TASK run on Al2CTe in No. 33 finished: computed E_gap = 2.52 eV
HSE06 run on TaO5As in No. 62 finished: computed E_gap = 4.78 eV
r²SCAN run on Fe3As in No. 63 finished: computed E_gap = 0.00 eV
rev-vdW-DF2 run on As2Se in No. 12 finished: computed E_gap = 0.00 eV
r²SCAN+rVV10 run on NaBi2 in P6/mmm finished: computed E_gap = 0.00 eV
r²SCAN run on Li5AgSb2 in P-4m2 finished: computed E_gap = 0.94 eV
G0W0 with spin-orbit coupling run on SnP2O7 in No. 176 finished: computed E_gap = 7.98 eV
HSE06 run on HfMgTeO6 in No. 149 finished: computed E_gap = 5.10 eV
HSE06 run on La2Se3O10 in No. 15 finished: computed E_gap = 5.24 eV
HSE06 run on PtCdO3 in No. 51 finished: computed E_gap = 2.52 eV
r²SCAN+U run on LiNiCrP2O8 in No. 7 finished: computed E_gap = 2.99 eV
HSE06 run on KNaLiP7 in P212121 finished: computed E_gap = 2.98 eV